Calculated properties

MACE-MPA-0 (machine-learned potential) gives Pt9LiAg2 (P-3m1, No. 164) a formation energy of -0.09 eV/atom.
PBEsol predicts that La2Rh4Ga3Al (P-4m2, No. 115) has a density of states within about 0.4 eV of the Fermi level of 0.556 states/eV per atom.
PBEsol gives the (0001) surface of Au2Cu3 (R-3m) (14.3 Å film) a work function of 4.69 eV.
r²SCAN gives the point defect Pt_Si^× in CaPt4Si2 (P42/mnm, No. 136) (28-atom cell) a density of states within about 0.4 eV of the Fermi level of 0.401 states/eV per atom.
PET-OMat-S (machine-learned potential) gives V6CrRu5 (Immm, No. 71) a bulk modulus of 237 GPa.
r²SCAN predicts that vanadium substituting for Ta (8-fold site) in Ta2NbW4 (Cm, No. 8) (1 in 8) has a density of states within about 0.4 eV of the Fermi level of 0.654 states/eV per atom.
mBEEF gives a neutral In vacancy in a sheet of InGeS3 (30-atom cell) (remark: doubtful) a work function of 5.78 eV.
r²SCAN predicts that the point defect V_C^× in Ti2Nb3CN4 (P-6m2, No. 187) (40-atom cell, from the pure elements) has a formation energy of 0.84 eV.
PBEsol predicts that Y substituting for Sc (next to 1 As, 3 P and 2 S) in Sc6As2P3S (P-1) (1 in 18) has a substitution energy of -0.18 eV.
HSE06 gives VRuNiGa (I-4m2) a density of states within about 0.2 eV of the Fermi level of 0.179 states/eV per atom and a mean Fermi velocity of 2.723 10⁵ m/s.
OFR2 gives the point defect Si_In in D019 Ti3In (P63/mmc, No. 194) (1 in 6) a substitution energy of -1.03 eV.
optB86b-vdW predicts that the point defect V_Ca^× in Ca2Ir3Si (R-3m, No. 166) (24-atom cell, from the pure elements) (remark: doubtful: it includes the strain energy of another functional's geometry) has a formation energy of 3.24 eV.
PET-OMAD-S (machine-learned potential) gives the (010) facet of Mg2Cd3STe4 (Cm, No. 8) (9.0 Å film) a surface energy of 0.30 J/m2.
r²SCAN gives the point defect P_Te in KMgTlSiTe4 (I222, No. 23) (1 in 16) a substitution energy of 1.74 eV.
HISS predicts that a (100) film of MgBiS2Br (about 13 Å thick (on the ordered crystal's own axes), with La for the outermost Bi) has an ionization energy of 4.26 eV.
PET-OMat-S+D3(BJ) (machine-learned potential) gives the point defect V_Zn^× (site 1 of 2) in Mg2Zn3Te5 (I-4m2, No. 119) (30-atom cell, from the pure elements) a formation energy of 2.23 eV.